Calculated properties

- Sr3PbCu2O4F4 (space group Amm2): DFT-HSE06 (remark: doubtful: it includes the strain energy of another functional's geometry) enthalpy of mixing ΔH_mix from the I4/mmm end members Sr2CuO2F2 and Pb2CuO2F2 -6.282 meV atom⁻¹